First-principles data

CCSD(T)//ωB97X-D3(BJ) run on the gas-phase dissociation SbO(OH)2 → Sb(OH)2 + O (remark: not checked against measurements) finished: BDE at 0 K = 3.24 eV